Calculated properties

Task: estimate the LDA result for ZnO (F-43m) (remark: doubtful: it includes the strain energy of another functional's geometry).
Answer: E − E_WZ 6.48 meV/atom

Q: What does PBE give for rock-salt gallium mononitride?
A: The E − E_WZ is 477.4 meV/atom.

Task: estimate the rSCAN result for aluminium nitride (P-6m2).
Answer: E − E_WZ 888.4 meV/atom

Q: What does r2SCAN+D3(BJ) give for cinnabar-type cadmium(II) telluride (P3_121)?
A: The E − E_WZ is 77.65 meV/atom.

Q: What does rev-vdW-DF2 give for h-boron nitride (P6_3/mmc) (initial symmetry P63/mmc)?
A: The E − E_WZ is -14.20 meV/atom.

Q: What does r2SCAN give for indium mononitride (P-6m2) (remark: doubtful: it includes the strain energy of another functional's geometry)?
A: The E − E_WZ is 579.7 meV/atom.

Q: What does WC give for rock-salt CdS (Fm-3m) (remark: doubtful: it includes the strain energy of another functional's geometry)?
A: The E − E_WZ is 74.92 meV/atom.

Task: estimate the PW91 result for WC-type niobium(III) nitride (P-6m2) (remark: doubtful: it includes the strain energy of another functional's geometry).
Answer: E − E_WZ -374.2 meV/atom